First-principles data

With r2SCAN with semicore states, we obtain for an In atom (bonded to 6 O at 2.13 to 2.27 Å) (the lower in coupling of 2 such) in amorphous oxide with a metal composition of In:Ga:Zn = 5:1:6 (defect-free, quenched sample 1) (remark: such values missed their lab check, which had only other elements; a learned potential made the glass) a ¹¹⁵In NMR quadrupolar coupling parameter C_Q of -96 MHz.

Calculations on an In atom (bonded to 4 O; 3.52 Å from the defect) at an O vacancy (charge 0; the missing O was bonded to 3 In and 1 Zn; nearest metals Zn at 1.7 Å, In at 2.1 Å, In at 2.1 Å, In at 2.6 Å and In at 3.5 Å) in amorphous oxide with a metal composition of In:Ga:Zn = 2:1:1 with HSE06 on r2SCAN geometries (remark: such values missed their lab check, which had only other elements; a learned potential made the glass) yield a ¹¹⁵In NMR quadrupolar coupling parameter C_Q of 279 MHz.

Calculations on an In atom (bonded to 5 O; 3.04 Å from the defect) at interstitial H (charge +1; as a hydroxyl; nearest metals Ga at 2.3 Å, In at 2.7 Å, In at 2.8 Å, Ga at 2.8 Å and In at 3.0 Å) in amorphous form of InGaZnO$_4$ with LAK on r2SCAN geometries (remark: such values missed their lab check, which had only other elements; a learned potential made the glass) yield a ¹¹⁵In NMR quadrupolar coupling parameter C_Q of 277 MHz.

With r²SCAN, we obtain for an In atom (bonded to 5 O; 3.86 Å from the defect) at an O vacancy holding one H (charge -1; as H on metal; the missing O was bonded to 3 In; nearest metals In at 2.1 Å, In at 2.4 Å, In at 2.5 Å, In at 3.2 Å and In at 3.6 Å) in amorphous form of In$_2$O$_3$ (remark: such values missed their lab check, which had only other elements; a learned potential made the glass; it may ionize in a larger cell; metals trap two of the electrons, and in HSE06 such forms are almost never as stable as charge +1; includes a lasting rearrangement of the glass; the sign means little, as η is near 1) a ¹¹⁵In NMR quadrupolar coupling parameter C_Q of -133 MHz and an asymmetry parameter of the nuclear quadrupole interaction of 0.96.

Calculations on an In atom (bonded to 5 O; to 6 O without the defect; 2.60 Å from the defect) at an O vacancy (charge 0; the missing O was bonded to 2 In, 1 Ga and 1 Zn; nearest metals Ga at 1.5 Å, In at 1.9 Å, Zn at 2.0 Å, In at 2.6 Å and Ga at 3.0 Å) in amorphous In-Ga-Zn oxide (In:Ga:Zn = 3:1:2) with r²SCAN (remark: such values missed their lab check, which had only other elements; a learned potential made the glass) yield a ¹¹⁵In NMR quadrupolar coupling parameter C_Q of -206 MHz and an asymmetry parameter of the nuclear quadrupole interaction of 0.46.

With r²SCAN, we obtain for an In atom (bonded to 6 O; 3.09 Å from the defect) at an O vacancy holding two H (charge +2; as one H on metal and a hydroxyl; the missing O was bonded to 3 In; nearest metals In at 1.8 Å, In at 2.5 Å, In at 2.7 Å, Zn at 3.3 Å and In at 3.5 Å) in amorphous oxide with a metal composition of In:Ga:Zn = 3:1:1 (remark: such values missed their lab check, which had only other elements; a learned potential made the glass) a ¹¹⁵In NMR quadrupolar coupling parameter C_Q of 263 MHz and an asymmetry parameter of the nuclear quadrupole interaction of 0.55.

With LAK on r2SCAN geometries, we obtain for an In atom (bonded to 5 O; 3.80 Å from the defect) at interstitial H (charge -1; as H on metal; nearest metals In at 2.0 Å, In at 2.1 Å, In at 2.3 Å, Zn at 2.8 Å and Ga at 3.4 Å) in amorphous oxide with a metal composition of In:Ga:Zn = 5:1:3 (remark: such values missed their lab check, which had only other elements; a learned potential made the glass; usually not the lowest form at this charge) a ¹¹⁵In NMR quadrupolar coupling parameter C_Q of -156 MHz.

With r²SCAN, we obtain for an In atom (with a share of the trapped electrons; neighbours O at 2.16, 2.24, 2.24, 2.29 and 2.43 Å; nearest metal Zn at 2.66 Å; 2.57 Å from the defect) at interstitial H (charge -1; as a hydroxyl; nearest metals Zn at 2.5 Å, In at 2.6 Å, Ga at 2.6 Å, Zn at 2.6 Å and Zn at 2.7 Å) in amorphous In-Ga-Zn oxide (In:Ga:Zn = 2:1:2) (remark: such values missed their lab check, which had only other elements; a learned potential made the glass; it may ionize in a larger cell; metals trap two of the electrons, and in HSE06 such forms are almost never as stable as charge +1; the sign means little, as η is near 1) a ¹¹⁵In NMR quadrupolar coupling parameter C_Q of -251 MHz and an asymmetry parameter of the nuclear quadrupole interaction of 0.94.

Calculations on an In atom (bonded to 5 O; 3.02 Å from the defect) at interstitial H (charge -1; as a hydroxyl; nearest metals Ga at 2.5 Å, In at 2.7 Å, Ga at 2.8 Å, In at 3.0 Å and Zn at 3.1 Å) in amorphous oxide with a metal composition of In:Ga:Zn = 1:1:2 with HSE06 on r2SCAN geometries (remark: such values missed their lab check, which had only other elements; a learned potential made the glass; the structure isn't a minimum in HSE06; metals trap two of the electrons, and in HSE06 such forms are almost never as stable as charge +1; includes a lasting rearrangement of the glass) yield a ¹¹⁵In NMR quadrupolar coupling parameter C_Q of 193 MHz.

With r²SCAN, we obtain for an In atom (bonded to 6 O; 3.44 Å from the defect) at interstitial H (charge +1; as a hydroxyl; nearest metals Ga at 2.5 Å, Ga at 2.6 Å, In at 2.7 Å, In at 3.0 Å and In at 3.0 Å) in In-Ga-O in the amorphous phase (In:Ga at. ratio 1:1) (remark: such values missed their lab check, which had only other elements; a learned potential made the glass) a ¹¹⁵In NMR quadrupolar coupling parameter C_Q of -111 MHz and an asymmetry parameter of the nuclear quadrupole interaction of 0.61.

Calculations on an In atom (bonded to 6 O; 2.69 Å from the defect) at interstitial H (charge +1; as a hydroxyl; nearest metals In at 2.7 Å, In at 2.8 Å, In at 2.9 Å, In at 2.9 Å and In at 3.0 Å) in amorphous In-Ga-Zn oxide (In:Ga:Zn = 2:3:1) with HSE06 on r2SCAN geometries (remark: such values missed their lab check, which had only other elements; a learned potential made the glass) yield a ¹¹⁵In NMR quadrupolar coupling parameter C_Q of -158 MHz.

Calculations on an In atom (bonded to 5 O; to 6 O without the defect; 2.38 Å from the defect) at an O vacancy holding one H (charge +1; as H on metal; the missing O was bonded to 4 In; nearest metals In at 2.1 Å, In at 2.1 Å, In at 2.4 Å, In at 2.5 Å and In at 3.6 Å) in amorphous In-Zn oxide (In:Zn = 1:1) with r²SCAN (remark: such values missed their lab check, which had only other elements; a learned potential made the glass) yield a ¹¹⁵In NMR quadrupolar coupling parameter C_Q of 250 MHz and an asymmetry parameter of the nuclear quadrupole interaction of 0.87.

Calculations on an In atom (bonded to 5 O at 2.05 to 2.35 Å) in amorphous oxide with a metal composition of In:Ga:Zn = 1:3:6 (defect-free, quenched sample 1) with r2SCAN with semicore states (remark: such values missed their lab check, which had only other elements; a learned potential made the glass) yield a ¹¹⁵In NMR quadrupolar coupling parameter C_Q of 259 MHz.

Calculations on an In atom (bonded to 5 O at 2.09 to 2.25 Å) in amorphous oxide with a metal composition of In:Ga:Zn = 10:1:1 (defect-free, quenched sample 4) with r²SCAN (remark: such values missed their lab check, which had only other elements; a learned potential made the glass) yield a ¹¹⁵In NMR quadrupolar coupling parameter C_Q of 345 MHz and an asymmetry parameter of the nuclear quadrupole interaction of 0.50.

With LAK on r2SCAN geometries, we obtain for an In atom (bonded to 6 O; 2.64 Å from the defect) at interstitial H (charge -1; as H on metal; nearest metals Zn at 1.7 Å, Zn at 1.7 Å, In at 2.6 Å, Zn at 2.8 Å and Zn at 3.0 Å) in In-Zn-O in the amorphous phase (In:Zn at. ratio 1:3) (remark: such values missed their lab check, which had only other elements; a learned potential made the glass; usually not the lowest form at this charge; includes a lasting rearrangement of the glass; the sign means little, as η is near 1) a ¹¹⁵In NMR quadrupolar coupling parameter C_Q of -198 MHz.

With HSE06 on r2SCAN geometries, we obtain for an In atom (neighbours O at 2.01, 2.10, 2.14, 2.21, 2.39 and 2.51 Å; nearest metal Ga at 2.96 Å; 2.54 Å from the defect) at interstitial H (charge +1; as a hydroxyl; nearest metals Zn at 2.3 Å, In at 2.5 Å, Zn at 2.6 Å, In at 2.6 Å and In at 2.8 Å) in amorphous oxide with a metal composition of In:Ga:Zn = 2:2:1 (remark: such values missed their lab check, which had only other elements; a learned potential made the glass) a ¹¹⁵In NMR quadrupolar coupling parameter C_Q of 341 MHz and an asymmetry parameter of the nuclear quadrupole interaction of 0.71.

With r²SCAN, we obtain for an In atom (bonded to 5 O; 3.83 Å from the defect) at an O vacancy holding two H (charge +2; as one H on metal and a hydroxyl; the missing O was bonded to 4 Zn; nearest metals Zn at 2.0 Å, Zn at 2.3 Å, Zn at 2.3 Å, Zn at 2.3 Å and Zn at 3.5 Å) in amorphous In-Ga-Zn oxide (In:Ga:Zn = 1:1:4) (remark: such values missed their lab check, which had only other elements; a learned potential made the glass) a ¹¹⁵In NMR quadrupolar coupling parameter C_Q of 139 MHz and an asymmetry parameter of the nuclear quadrupole interaction of 0.53.

Calculations on an In atom (bonded to 6 O at 2.08 to 2.53 Å) in In-Ga-O in the amorphous phase (In:Ga at. ratio 3:1) (defect-free, quenched sample 1) with HSE06 on r2SCAN geometries (remark: such values missed their lab check, which had only other elements; a learned potential made the glass) yield a ¹¹⁵In NMR quadrupolar coupling parameter C_Q of 284 MHz.

Calculations on an In atom (bonded to 6 O; 3.78 Å from the defect) at an O vacancy holding two H (charge +2; as one H on metal and a hydroxyl; the missing O was bonded to 2 In and 2 Zn; nearest metals In at 2.0 Å, Zn at 2.1 Å, In at 2.7 Å, Zn at 3.3 Å and Zn at 3.4 Å) in amorphous In-Zn oxide (In:Zn = 2:1) with LAK on r2SCAN geometries (remark: such values missed their lab check, which had only other elements; a learned potential made the glass) yield a ¹¹⁵In NMR quadrupolar coupling parameter C_Q of -172 MHz.

Calculations on an In atom (bonded to 5 O at 2.09 to 2.15 Å) in In-Ga-O in the amorphous phase (In:Ga at. ratio 1:5) (defect-free, quenched sample 1) with r2SCAN with semicore states (remark: such values missed their lab check, which had only other elements; a learned potential made the glass) yield a ¹¹⁵In NMR quadrupolar coupling parameter C_Q of 139 MHz.

Calculations on an In atom (bonded to 5 O; 2.63 Å from the defect) at an O vacancy (charge +2; the missing O was bonded to 4 In; nearest metals In at 2.4 Å, In at 2.6 Å, In at 2.6 Å, In at 2.7 Å and Ga at 3.8 Å) in amorphous oxide with a metal composition of In:Ga:Zn = 3:2:1 with LAK on r2SCAN geometries (remark: such values missed their lab check, which had only other elements; a learned potential made the glass) yield a ¹¹⁵In NMR quadrupolar coupling parameter C_Q of -332 MHz.